Calculated properties

crystal  system  functional  remark  result
Si–H bond-breaking reaction of SiH(SiH<sub>3</sub>)<sub>2</sub>–H, a cluster model for Si, with F⁻(aq)  associative attack at 1 molar etchant, with 6 more water molecules included explicitly  ωB97M-V/C-PCM//B3LYP-D4  this method missed its lab check; the change with temperature is unreliable  log10 of the Eyring rate per bond in s⁻¹ (80 °C, 1 mol/L of etchant) -4.6
the aqueous oxidation of the Si-H bond of SiF3-H by H2O2 with F⁻  3 further explicit waters, etchant at 1 mol/L, its parts already together, multistep oxidation  PBE0-D3(BJ)/SMD//B3LYP-D4  this method missed its lab check; the change with temperature is unreliable  log10 of the Eyring rate per bond in s⁻¹ (80 °C, 1 mol/L of preassociated etchant) 2.8
reaction of aqueous OH⁻ with Sn(OH)<sub>3</sub>–OIn(OH)<sub>2</sub>(H<sub>2</sub>O) breaking the Sn–O bond (cluster model of an oxide of In, Ga, Zn or Sn, e.g. IGZO or ITO)  hydrolysis in 1 M etchant with 3 extra explicit solvent waters  LC-ωPBE-D3(BJ)/SMD//B3LYP-D4  this method missed its lab check; the change with temperature is unreliable; the metal has fewer neighbors than in many solids, so may react far more easily than its film; the metal may hold too few waters; ωB97M-V's barriers on metals are below measured ones; forms with a further bridge, which can be much lower, were left out  log10 of the Eyring rate per bond in s⁻¹ (80 °C, 1 mol/L of etchant) 5.4
H<sub>2</sub>SO<sub>4</sub>-mediated W–O bond scission in the WO<sub>3</sub> model cluster WO<sub>2</sub>(OH)-OWO<sub>2</sub>OH in water  3 additional explicit water molecules, 1 M preassociated etchant, incoming ligand binds to the metal first  ωB97M-V/C-PCM//B3LYP-D4  this method missed its lab check; the change with temperature is unreliable; the metal has fewer neighbors than in many solids, so may react far more easily than its film; the metal may hold too few waters; ωB97M-V's barriers on metals are below measured ones; forms with a further bridge, which can be much lower, were left out  log10 of the Eyring rate per bond in s⁻¹ (80 °C, 1 mol/L of preassociated etchant) 7.4; log10 of the Eyring rate per bond in s⁻¹ (160 °C, 1 mol/L of preassociated etchant) 8.6
aqueous reaction SiF<sub>3</sub>-NHSiH<sub>3</sub> + F⁻ (Si–N cleavage, SiN_x cluster model)  associative attack at 1 molar etchant, with 2 more water molecules included explicitly  LC-ωPBE-D3(BJ)/SMD//B3LYP-D4  this method missed its lab check; the change with temperature is unreliable; ωB97M-V's Si-N barriers are far below those from measured etch rates  log10 of the Eyring rate per bond in s⁻¹ (80 °C, 1 mol/L of etchant) 5.8
the aqueous cleavage of the Hf-O bond of Hf(OH)3-OZr(OH)3 (a cluster model of doped or mixed HfO2) by HF  3 further explicit waters, etchant at 1 mol/L, a path on which the metal first binds the new group  r²SCAN-D4/SMD//B3LYP-D4  this method missed its lab check; the change with temperature is unreliable; the metal has fewer neighbors than in many solids, so may react far more easily than its film; the metal may hold too few waters; ωB97M-V's barriers on metals are below measured ones; forms with a further bridge, which can be much lower, were left out  log10 of the Eyring rate per bond in s⁻¹ (80 °C, 1 mol/L of etchant) 6.0
reaction of aqueous F⁻ and NH<sub>4</sub>⁺ with Si(SiH<sub>3</sub>)(OH)<sub>2</sub>-H that breaks its Si-H bond (a cluster representing silicon)  extra explicit H2O: 3, etchant: 1 mol/L, preassociated, mechanism: associative  PBE0-D3(BJ)/SMD//B3LYP-D4  this method missed its lab check; the change with temperature is unreliable  log10 of the Eyring rate per bond in s⁻¹ (80 °C, 1 mol/L of preassociated etchant) 3.1
the aqueous cleavage of the Si-O bond of Si(OH)3-OH by water  2 further explicit waters, in pure water, associative path  LC-ωPBE-D3(BJ)/SMD//B3LYP-D4  this method missed its lab check; the change with temperature is unreliable  log10 of the Eyring rate per bond in s⁻¹ (80 °C, in pure water) -3.0; log10 of the Eyring rate per bond in s⁻¹ (160 °C, in pure water) -1.9
wet-chemical oxidation of the germanium–silicon bond in Ge(OH)<sub>2</sub>F–SiH<sub>3</sub> (SiGe cluster model) by aqueous peracetic acid  1 M etchant, +3 explicit H2O, multi-step oxidation  r²SCAN-D4/SMD//B3LYP-D4  this method missed its lab check; the change with temperature is unreliable; ωB97M-V's barriers for Ge and SiGe are far above those from measured etch rates  log10 of the Eyring rate per bond in s⁻¹ (80 °C, 1 mol/L of etchant) 3.2
oxidation of GeH<sub>2</sub>(SiH<sub>3</sub>)-SiH<sub>3</sub> (cluster representation of SiGe) at its Ge–Si bond by the aqueous H<sub>2</sub>O<sub>2</sub>/H<sub>3</sub>O⁺ system  3 more explicit waters, c(etchant) = 1 mol/L, etchant preassembled, oxidation in one step  ωB97M-V/C-PCM//B3LYP-D4  this method missed its lab check; the change with temperature is unreliable; ωB97M-V's barriers for Ge and SiGe are far above those from measured etch rates  log10 of the Eyring rate per bond in s⁻¹ (80 °C, 1 mol/L of preassociated etchant) -9.1
the aqueous cleavage of the Hf-O bond of HfF3-OHf(OH)3 (a cluster model of HfO2) by water  3 further explicit waters, in pure water, hydrolysis  r²SCAN-D4/SMD//B3LYP-D4  this method missed its lab check; the change with temperature is unreliable; the metal has fewer neighbors than in many solids, so may react far more easily than its film; the metal may hold too few waters; ωB97M-V's barriers on metals are below measured ones; forms with a further bridge, which can be much lower, were left out  log10 of the Eyring rate per bond in s⁻¹ (80 °C, in pure water) 4.1; log10 of the Eyring rate per bond in s⁻¹ (160 °C, in pure water) 5.8
the aqueous cleavage of the Al-N bond of AlF2(H2O)-NHAl(OH)2(H2O) (a cluster model of AlN) by acid hydrolysis with H3O⁺  3 further explicit waters, etchant at 1 mol/L, hydrolysis  PBE0-D3(BJ)/SMD//B3LYP-D4  this method missed its lab check; the change with temperature is unreliable; the metal has fewer neighbors than in many solids, so may react far more easily than its film; the metal may hold too few waters; ωB97M-V's barriers on metals are below measured ones; forms with a further bridge, which can be much lower, were left out  log10 of the Eyring rate per bond in s⁻¹ (80 °C, 1 mol/L of etchant) 4.0; log10 of the Eyring rate per bond in s⁻¹ (160 °C, 1 mol/L of etchant) 4.6
the aqueous cleavage of the B-N bond of B(NH2)2-NHB(NH2)2 (a cluster model of boron nitride) by H3PO4  3 further explicit waters, etchant at 1 mol/L, associative path  LC-ωPBE-D3(BJ)/SMD//B3LYP-D4  this method missed its lab check; the change with temperature is unreliable; probably overstates the barrier, as another protonated group would leave first  log10 of the Eyring rate per bond in s⁻¹ (80 °C, 1 mol/L of etchant) 4.4; log10 of the Eyring rate per bond in s⁻¹ (160 °C, 1 mol/L of etchant) 6.0
HF-mediated Ti–O bond scission in the TiO<sub>2</sub> model cluster Ti(OH)<sub>2</sub>F-OTi(OH)<sub>3</sub> in water  1 M etchant, 3 more waters treated explicitly, bond from the metal to the incoming group forms first  r²SCAN-D4/SMD//B3LYP-D4  this method missed its lab check; the change with temperature is unreliable; the metal has fewer neighbors than in many solids, so may react far more easily than its film; the metal may hold too few waters; ωB97M-V's barriers on metals are below measured ones; forms with a further bridge, which can be much lower, were left out  log10 of the Eyring rate per bond in s⁻¹ (80 °C, 1 mol/L of etchant) 4.2
neutral aqueous hydrolysis of SiF<sub>3</sub>–N(CH<sub>3</sub>)SiH<sub>3</sub> (a cluster mimicking SiCN) at the Si–N bond  associative pathway in pure water, 3 extra explicit H2O  ωB97M-V/C-PCM//B3LYP-D4  this method missed its lab check; the change with temperature is unreliable; ωB97M-V's Si-N barriers are far below those from measured etch rates  log10 of the Eyring rate per bond in s⁻¹ (80 °C, in pure water) 2.6; log10 of the Eyring rate per bond in s⁻¹ (160 °C, in pure water) 2.9
NH<sub>3</sub>-mediated Ta–O bond scission in the Ta<sub>2</sub>O<sub>5</sub> model cluster TaO(OH)<sub>2</sub>-OTaO(OH)<sub>2</sub> in water  1 M etchant, 3 more waters treated explicitly, bond from the metal to the incoming group forms first  r²SCAN-D4/SMD//B3LYP-D4  this method missed its lab check; the change with temperature is unreliable; the metal has fewer neighbors than in many solids, so may react far more easily than its film; the metal may hold too few waters; ωB97M-V's barriers on metals are below measured ones; forms with a further bridge, which can be much lower, were left out  log10 of the Eyring rate per bond in s⁻¹ (80 °C, 1 mol/L of etchant) 3.0
Si–Si scission by aqueous N(CH<sub>3</sub>)<sub>4</sub>⁺/OH⁻ in SiHF<sub>2</sub>-SiH<sub>3</sub> (Si cluster model)  extra explicit H2O: 3, etchant: 1 mol/L, preassociated, mechanism: associative  PBE0-D3(BJ)/SMD//B3LYP-D4  this method missed its lab check; the change with temperature is unreliable  log10 of the Eyring rate per bond in s⁻¹ (80 °C, 1 mol/L of preassociated etchant) 5.2
Ge-Ge bond oxidation of GeH<sub>2</sub>(GeH<sub>3</sub>)-GeH<sub>3</sub> (germanium cluster model) by H<sub>2</sub>O<sub>2</sub> with HF in aqueous solution  3 more explicit waters, c(etchant) = 1 mol/L, etchant preassembled, oxidation in one step  ωB97M-V/SMD//B3LYP-D4  this method missed its lab check; the change with temperature is unreliable; B3LYP-D4 and ωB97M-V disagree, so the saddle may be misplaced; probably too high, as this functional overestimates saddles with a long O-O bond; ωB97M-V's barriers for Ge and SiGe are far above those from measured etch rates  log10 of the Eyring rate per bond in s⁻¹ (80 °C, 1 mol/L of preassociated etchant) -13.0
the aqueous cleavage of the Si-O bond of Si(CH3)(OH)2-OSiH3 (a cluster model of a low-k organosilicate) by F⁻  4 further explicit waters, etchant at 1 mol/L, associative path  ωB97M-V/C-PCM//B3LYP-D4  this method missed its lab check; the change with temperature is unreliable  log10 of the Eyring rate per bond in s⁻¹ (80 °C, 1 mol/L of etchant) 2.6
reaction of F⁻ with the SiGe oxide cluster model Ge(OH)F<sub>2</sub>-OSiH<sub>3</sub> that breaks the Ge–O bond in aqueous solution  associative attack at 1 molar etchant, with 3 more water molecules included explicitly  r²SCAN-D4/SMD//B3LYP-D4  this method missed its lab check; the change with temperature is unreliable  log10 of the Eyring rate per bond in s⁻¹ (80 °C, 1 mol/L of etchant) 8.9
Si-Cl scission by OH⁻ (aq., Si(SiH<sub>3</sub>)<sub>3</sub>-Cl cluster for post-halogen-etch Si)  2 additional explicit water molecules, 1 M etchant, direct pathway without adduct formation  LC-ωPBE-D3(BJ)/SMD//B3LYP-D4  this method missed its lab check; the change with temperature is unreliable; rough, as its top isn't a saddle  log10 of the Eyring rate per bond in s⁻¹ (80 °C, 1 mol/L of etchant) 6.1
the aqueous cleavage of the Si-O bond of Si(OSiH3)F2-OSiH3 (a cluster model of SiO2) by acid hydrolysis with H3O⁺  4 further explicit waters, etchant at 1 mol/L, associative path  PBE0-D3(BJ)/SMD//B3LYP-D4  this method missed its lab check; the change with temperature is unreliable; probably too high, as the hydronium must stay beside the bond  log10 of the Eyring rate per bond in s⁻¹ (80 °C, 1 mol/L of etchant) 1.5; log10 of the Eyring rate per bond in s⁻¹ (160 °C, 1 mol/L of etchant) 1.7
HF<sub>2</sub>⁻ attack on a SiF<sub>3</sub>-N(CH<sub>3</sub>)<sub>2</sub> cluster representing SiCN with Si–N bond rupture in aqueous medium  associative attack at 1 molar etchant, with 3 more water molecules included explicitly  r²SCAN-D4/SMD//B3LYP-D4  this method missed its lab check; the change with temperature is unreliable; ωB97M-V's Si-N barriers are far below those from measured etch rates  log10 of the Eyring rate per bond in s⁻¹ (80 °C, 1 mol/L of etchant) 4.7
wet-etch reaction in which aqueous HF<sub>2</sub>⁻ breaks the Ge-Ge bond of germanium modeled as a GeH<sub>2</sub>(GeH<sub>3</sub>)-GeH<sub>3</sub> cluster  6 additional explicit water molecules, 1 M etchant, direct pathway without adduct formation  LC-ωPBE-D3(BJ)/SMD//B3LYP-D4  this method missed its lab check; the change with temperature is unreliable; rough, as its top isn't a saddle; ωB97M-V's barriers for Ge and SiGe are far above those from measured etch rates  log10 of the Eyring rate per bond in s⁻¹ (80 °C, 1 mol/L of etchant) -13.2
Si–F bond cleavage in Si(OH)<sub>3</sub>-F by H2O in aqueous solution  associative pathway in pure water, 6 extra explicit H2O  ωB97M-V/C-PCM//B3LYP-D4  this method missed its lab check; the change with temperature is unreliable  log10 of the Eyring rate per bond in s⁻¹ (80 °C, in pure water) 0.4; log10 of the Eyring rate per bond in s⁻¹ (160 °C, in pure water) 0.7
Hf(OH)<sub>3</sub>-NHHf(OH)<sub>3</sub> + H2O reaction (aq, Hf–N cleavage, cluster model of oxidized Hf nitride surface)  model with 3 extra explicit waters, bond hydrolysis in pure water  r²SCAN-D4/SMD//B3LYP-D4  this method missed its lab check; the change with temperature is unreliable; the metal has fewer neighbors than in many solids, so may react far more easily than its film; the metal may hold too few waters; ωB97M-V's barriers on metals are below measured ones; forms with a further bridge, which can be much lower, were left out  log10 of the Eyring rate per bond in s⁻¹ (80 °C, in pure water) 3.5; log10 of the Eyring rate per bond in s⁻¹ (160 °C, in pure water) 5.0
the aqueous cleavage of the Al-N bond of AlCl2(H2O)-NHAl(OH)2(H2O) (a cluster model of AlN) by water  3 further explicit waters, in pure water, hydrolysis  ωB97M-V/C-PCM//B3LYP-D4  this method missed its lab check; the change with temperature is unreliable; the metal has fewer neighbors than in many solids, so may react far more easily than its film; the metal may hold too few waters; ωB97M-V's barriers on metals are below measured ones; forms with a further bridge, which can be much lower, were left out  log10 of the Eyring rate per bond in s⁻¹ (80 °C, in pure water) 2.9; log10 of the Eyring rate per bond in s⁻¹ (160 °C, in pure water) 4.8
reaction Si(OH)<sub>3</sub>-OAl(OH)<sub>2</sub>(H<sub>2</sub>O) + HF<sub>2</sub>⁻ (aqueous Si–O cleavage, Al silicate cluster model)  associative attack at 1 molar etchant, with 3 more water molecules included explicitly  LC-ωPBE-D3(BJ)/SMD//B3LYP-D4  this method missed its lab check; the metal has fewer neighbors than in many solids, so may react far more easily than its film; the metal may hold too few waters; forms with a further bridge, which can be much lower, were left out  log10 of the Eyring rate per bond in s⁻¹ (25 °C, 1 mol/L of etchant) 2.5
aqueous cleavage of the Si-O bond of Si-OH at a bridgehead of the cage Si(OSiH2O)3SiH (a cluster model of SiO2) by water  associative pathway in pure water, 3 extra explicit H2O  ωB97M-V/C-PCM//B3LYP-D4  this method missed its lab check; the change with temperature is unreliable  log10 of the Eyring rate per bond in s⁻¹ (80 °C, in pure water) -3.2; log10 of the Eyring rate per bond in s⁻¹ (160 °C, in pure water) -2.1
the aqueous cleavage of the Y-O bond of Y(OH)2(H2O)-OY(OH)2(H2O) (a cluster model of Y2O3) by H2O2 (keeping its O-O bond)  3 further explicit waters, etchant at 1 mol/L, a path on which the metal first binds the new group  r²SCAN-D4/SMD//B3LYP-D4  this method missed its lab check; the change with temperature is unreliable; the metal has fewer neighbors than in many solids, so may react far more easily than its film; the metal may hold too few waters; ωB97M-V's barriers on metals are below measured ones; forms with a further bridge, which can be much lower, were left out  log10 of the Eyring rate per bond in s⁻¹ (80 °C, 1 mol/L of etchant) 6.2
the aqueous cleavage of the Si-Si bond of Si(OH)3-Si(SiH3)(GeH3)2 (a cluster model of SiGe) by water  3 further explicit waters, in pure water, associative path  ωB97M-V/C-PCM//B3LYP-D4  this method missed its lab check; the change with temperature is unreliable  log10 of the Eyring rate per bond in s⁻¹ (80 °C, in pure water) -1.5; log10 of the Eyring rate per bond in s⁻¹ (160 °C, in pure water) -0.6
aqueous cleavage of the Si-O bond of Si-OH at a corner of the cage Si4O6, whose other corners bear H (a cluster model of SiO2) by HF  associative attack at 1 molar etchant, with 3 more water molecules included explicitly  ωB97M-V/C-PCM//B3LYP-D4  this method missed its lab check; the change with temperature is unreliable  log10 of the Eyring rate per bond in s⁻¹ (80 °C, 1 mol/L of etchant) 3.8